Computed values

| Formula | Space group | System | Functional | Remark | Result |
|---|---|---|---|---|---|
| monoclinic ordered ZnSiAs$_{1.5}$P$_{0.5}$ | No. 5 | missing P atom | HSE06 | - | (0/+1) level relative to the valence band maximum 0.74 eV; (0/+1) level's depth below the conduction band minimum 1.05 eV; (−1/0) level relative to the valence band maximum 0.75 eV; (−1/0) level's depth below the conduction band minimum 1.04 eV; (−2/−1) level relative to the valence band maximum 1.65 eV; (−2/−1) level's depth below the conduction band minimum 0.14 eV |
| tetragonal Zn$_{3}$BeSe$_{4}$ | No. 121 | antisite Se on the Zn sublattice, Wyckoff 4d, x = 0, y = 0.5, z = 0.25 | HSE06 | further charges may be stable | (+1/+2) level relative to the valence band maximum 0.23 eV; (+1/+2) level's depth below the conduction band minimum 2.75 eV; (0/+1) level relative to the valence band maximum 0.63 eV; (0/+1) level's depth below the conduction band minimum 2.34 eV; (−2/0) level relative to the valence band maximum 2.02 eV; (−2/0) level's depth below the conduction band minimum 0.95 eV |
| cubic Cu$_{6}$SnWSe$_{8}$ | No. 216 | missing W atom | r2SCAN with HSE06 band edges | - | number of unpaired electrons (q = 0) 0.00; number of unpaired electrons (q = -1) 1 |
| monoclinic Ba$_{8}$Ca$_{2}$Mg | No. 12 | (010) surface plane, top layer Ba$_{8}$Ca$_{2}$Mg, then Ba$_{8}$Ca$_{2}$Mg | r2SCAN | - | surface energy per unit area 0.34 J m-2 |
| 2H-tungsten diselenide | No. 194 | substitutional Ti on the W site | HSE06 | shallow levels aren't counted | highest stable charge state q$_{max}$ 0 e; most negative thermodynamically stable charge state -2 e |
| tetragonal ScTiCu$_{4}$In$_{2}$ | No. 123 | (001) surface plane, top layer 2 Cu, then TiIn and, on the other side, top layer ScIn, then 2 Cu | r2SCAN | - | γ$_{avg}$ 1.59 J m-2; azimuthally averaged mean surface stress (tensile > 0) 2.3 N/m |
| zinc selenide | - | diffusion of interstitial Li, zinc-blende, singly positive | RPA+ on HSE06's orbitals | this method missed its lab check | migration energy barrier for 3D percolation 0.51 eV |
| K5AuP2 | P63/mmc | interstitial K, in the growth that favours it most | r2SCAN+rVV10 with HSE06 band edges | - | energy of formation for net charge +1 with the electron chemical potential at the VBM -0.42 eV; energy of formation for net charge 0 with the electron chemical potential at the VBM 0.76 eV |
| SrCoSi | P4/nmm | - | r2SCAN+rVV10 | - | ΔH$_{f}$ -0.42 eV/atom |
| monoclinic BaBi$_{2}$B$_{4}$O$_{10}$ | No. 14 | substitutional Pr on the Bi site, 4e site, x = 0.48, y = 0.18, z = 0.62, in the growth limit that most favours the defect | r2SCAN with HSE06 band edges | further charges may be stable | energy of formation for net charge +2 with the electron chemical potential at the VBM 0.15 eV; energy of formation for net charge +1 with the electron chemical potential at the VBM -0.35 eV; energy of formation for net charge 0 with the electron chemical potential at the VBM 0.47 eV |
| rhombohedral zirconium disulfide | No. 166 | substitutional Nb on the Zr site | r2SCAN+rVV10 with HSE06 band edges | - | number of unpaired electrons (q = +1) 0.00; number of unpaired electrons (q = 0) 1; number of unpaired electrons (q = -1) 2 |
| stephanite (Ag$_{5}$SbS$_{4}$) | - | antisite Sb on the S sublattice, Wyckoff site 4a, x = 0, y = 0.48, z = 0.97 | r2SCAN with HSE06 band edges | - | (0/+1) level relative to the valence band maximum 0.19 eV; (0/+1) level's depth below the conduction band minimum 1.37 eV; (−1/0) level relative to the valence band maximum 0.40 eV; (−1/0) level's depth below the conduction band minimum 1.16 eV |
| β-silver metavanadate | No. 8 | substitutional Cl on the O site, Wyckoff site 2a, x = 0.43, y = 0, z = 0.85 | r2SCAN with HSE06 band edges | further charges may be stable | number of unpaired electrons (q = +1) 0.00; number of unpaired electrons (q = 0) 1 |
| orthorhombic Pd$_{7}$Se$_{4}$ | No. 18 | - | r2SCAN | - | cell volume per atom 17.6 Å³ per atom |
| tetragonal ordered Hf$_{0.75}$Zr$_{0.25}$O$_{2}$ | No. 121 | missing O atom, Wyck. 8i, x/a = 0.25, y/b = 0.25, z/c = 0.35 | HSE06 | further charges may be stable | (0/+2) level relative to the valence band maximum 4.65 eV; (0/+2) level's depth below the conduction band minimum 1.53 eV |
| orthorhombic Cs$_{2}$RbInP$_{2}$ | No. 72 | missing Rb atom | r2SCAN+rVV10 with HSE06 band edges | - | ZPL (e⁻ capture at q = 0) 1.05 eV; Franck-Condon shift d$_{FC}$ for capture of an electron by a center of charge 0 0.26 eV; avg. phonon energy (e⁻ capture at q = 0) 14 meV; Huang–Rhys factor S (lower bound, electron capture, q = 0) 17.9; classical electron capture barrier ΔE$_{b}$ (initial charge 0) 0.62 eV; E$_{em}$ (radiative e⁻ capture, initial charge 0) 0.79 eV |
| orthorhombic Si$_{2}$(CN$_{2}$)N$_{2}$ | No. 41 | substitutional Co on the Si site | r2SCAN with HSE06 band edges | further charges may be stable | (0/+1) level relative to the valence band maximum 0.55 eV; (0/+1) level's depth below the conduction band minimum 5.23 eV; (−1/0) level relative to the valence band maximum 1.57 eV; (−1/0) level's depth below the conduction band minimum 4.20 eV; (−2/−1) level relative to the valence band maximum 3.21 eV; (−2/−1) level's depth below the conduction band minimum 2.56 eV |
| monoclinic C$_{12}$H$_{8}$Cl$_{2}$FeN$_{4}$ | No. 14 | (001) surface plane, top layer a half-occupied layer of H, then a half-occupied layer of H, C, CH, C, Cl, N, H, N, C, C, FeC$_{2}$, C, C, N, H, N, Cl, C, CH, C, 2 H, 2 H and C | r2SCAN+rVV10 | - | local magnetic moment of the topmost Fe atoms 3.48 μB |
| cubic ordered Mg$_{0.125}$Cd$_{0.875}$Te | No. 216 | substitutional Al on the Mg site, at the chemical potential limit most favorable to the defect | r2SCAN+rVV10 with HSE06 band edges | - | energy of formation for net charge +1 with the electron chemical potential at the VBM -0.97 eV; energy of formation for net charge 0 with the electron chemical potential at the VBM 0.77 eV |
| hexagonal BaGe$_{3}$ | No. 194 | (0001) surface plane, top layer BaGe$_{3}$, then BaGe$_{3}$ | r2SCAN | - | isotropic surface stress f (tensile positive) -0.4 N/m |
| CaF2 | Fm-3m | F vacancy | DD-RSH-CAM | - | free-to-bound emission linewidth at 300 K (hole capture in charge state 0) 0.83 eV |
| cubic SrTiO3 | Pm-3m | Ni on Ti's site | r2SCAN with HSE06 band edges | further charges may be stable; The perfect crystal gains by a distortion that a defect or a carrier set off in another calculation, so it is probably unstable at 0 K, and these numbers are for the undistorted form | ZPL (e⁻ capture at q = -1) 1.85 eV; Franck-Condon shift d$_{FC}$ for capture of an electron by a center of charge -1 0.96 eV; avg. phonon energy (e⁻ capture at q = -1) 86 meV; Huang–Rhys factor S (lower bound, electron capture, q = -1) 11.1; classical electron capture barrier ΔE$_{b}$ (initial charge -1) 0.21 eV; E$_{em}$ (radiative e⁻ capture, initial charge -1) 0.89 eV |
| monoclinic La$_{2}$Fe$_{2}$Si$_{2}$C | No. 12 | (100) surface plane, top layer a half-occupied layer of C, then La | r2SCAN | - | out-of-plane displacement of outer carbon atoms (positive away from the slab centre) -0.78 Å |
| AlSb | F-43m | Sb vacancy | r2SCAN+rVV10 with HSE06 band edges | further charges may be stable | (−3/−2) level relative to the valence band maximum 1.02 eV; (−3/−2) level's depth below the conduction band minimum 0.74 eV |
| monoclinic BiScS$_{3}$ | No. 11 | self-trapped hole polaron | r2SCAN+rVV10 | no self-trapped carrier was found | self-trapping energy 0.00 eV |
| tetragonal ordered ZnSn$_{0.5}$Si$_{0.5}$As$_{2}$ | No. 82 | antisite Sn on the Zn sublattice, 2a site (0, 0, 0), most favorable growth conditions for the defect | r2SCAN with HSE06 band edges | - | energy of formation for net charge +2 with the electron chemical potential at the VBM -0.41 eV; energy of formation for net charge +1 with the electron chemical potential at the VBM 0.72 eV; energy of formation for net charge 0 with the electron chemical potential at the VBM 1.96 eV; energy of formation for net charge -1 with the electron chemical potential at the VBM 3.54 eV; energy of formation for net charge -2 with the electron chemical potential at the VBM 5.08 eV |
| orthorhombic barium disilicide | - | substitutional In on the Si site, 4c site (0.41, 0.25, 0.59), most favorable growth conditions for this defect | r2SCAN with HSE06 band edges | - | ΔH$_{f}$ (E$_{F}$ = E$_{VBM}$ + E$_{g}$/2) 0.96 eV |
| K8At5Br3 | R-3m | interstitial Br, in the growth that favours it most | r2SCAN+rVV10 with HSE06 band edges | - | ΔH$_{f}$ (E$_{F}$ = E$_{VBM}$ + E$_{g}$/2) 1.30 eV |
| monoclinic CoZr$_{2}$S$_{4}$ | No. 8 | (100) surface plane, top layer 4 S, then 4 Zr, 4 S and Co, from the bulk band edges | r2SCAN | - | EA 5.49 eV |
| rhombohedral zinc hexafluorotitanate | No. 148 | H interstitial defect | r2SCAN with HSE06 band edges | - | (0/+1) level relative to the valence band maximum 5.39 eV; (0/+1) level's depth below the conduction band minimum 1.15 eV; (−1/0) level relative to the valence band maximum 6.48 eV; (−1/0) level's depth below the conduction band minimum 0.06 eV |
| monoclinic ordered Mg$_{0.5}$Cd$_{0.5}$Te | No. 8 | missing Cd atom, Wyckoff site 2a, x = 0.75, y = 0, z = 0.25 | r2SCAN+rVV10 with HSE06 band edges | - | photoluminescence linewidth at 300 K for recombination of a conduction-band electron with the defect in charge state -1 0.34 eV |
| monoclinic magnesium metaphosphate | No. 15 | substitutional F on the O site, Wyckoff position 8f (0.03, 0.38, 0.4) | r2SCAN with HSE06 band edges | - | (−1/+1) level relative to the valence band maximum 4.94 eV; (−1/+1) level's depth below the conduction band minimum 2.80 eV |